HfTi3Se8 (space group C2/m), -0.75% biaxial strain in the (001) plane by r2SCAN meta-GGA (remark: doubtful: the average over energy may be far from the value at the Fermi level itself, and can even change the other way) → DOS near EF (about ±0.4 eV) 0.195 states/eV per atom